{"compound": "an N vacancy near the interface of Si3N4 on the polar faces of Al0.25Ga0.75N", "system": "0.8 Å into the Al0.25Ga0.75N from interface 2, the N face, (000-1), of Al0.25Ga0.75N against Si3N4, at a site bonded to 3 Ga + 1 Si", "method": "r2SCAN", "remark": "one site in one model; a metastable level in HSE06; the same calculation in HSE06 missed its lab check", "Fermi level position above the Al₀.₂₅Ga₀.₇₅N VBM where the stable charge state changes between +3 and +2 [eV]": 0.39}